Calculations on the (11-20) Sc2SiSe surface (R-3m) (slab thickness = 11.3 Å) with r2SCAN yield a computed band gap of 0.00 eV.

Calculations on TaWMo4RuIr (Pmm2) with r2SCAN yield a density of 13.87 g/cm³, a mean distance to the nearest neighbour of 2.559 Å, a lattice constant a of 4.974 Å, a lattice constant b of 4.977 Å, a lattice constant c of 5.039 Å and a mean distance from W to its 14 nearest neighbours of 2.899 Å.

With PBEsol, we obtain for the (100) CrBa2O3F surface (P4/nmm) (slab thickness = 9.8 Å) an electron affinity of 1.51 eV.

Calculations on a P_Se center in ordered HgSe0.25Te0.75 (Pmn2_1) (1/4 substitution) with r2SCAN yield a substitution energy of 1.21 eV.

Calculations on the (001) MnCu4Te4 surface (I-42m) (slab thickness = 5.9 Å) with r2SCAN yield a density of states within about 0.2 eV of the Fermi level of 0.568 states/eV per atom, a spin polarisation near the Fermi level of 25.88 % and a largest spin moment on one atom of 3.960 μB.

Calculations on the (0001) surface of Ba3RuN3 (P63/m) (8.2 Å film) with PBEsol yield a work function of 2.50 eV.

With SG4, we obtain for the (11-20) ZnRbP surface (P-6m2) (slab thickness = 12.2 Å) (remark: doubtful: it includes the strain energy of another functional's geometry) a surface energy of 0.43 J/m².

Calculations on AuK4Cl3 (Pm-3m) with r2SCAN yield a computed widest gap near the Fermi level of 4.175 eV and a computed gap between filled and empty levels of 4.175 eV.

Calculations on a P_O center in La2C2N4O (C2/c) (1/6 substitution) with r2SCAN yield a substitution energy of 7.29 eV.

Calculations on Hf2TeSH2Br2 (Pm) with rev-vdW-DF2 yield an energy of mixing from HfSHBr and HfTeHBr in the R3m structure of 4.649 meV/atom.

Calculations on a (11-20) film of AlAg2Ba (around 11 Å in thickness, indices relative to the ordered structure's axes, outermost Ag exchanged for Li) with HSE06 yield a work function of 2.93 eV.

Calculations on a V_Ir^0 center in InIrO4 (P2/c) (24-atom supercell, referenced to the pure elements) with AM05 (remark: doubtful: it includes the strain energy of another functional's geometry) yield a formation energy of 5.70 eV.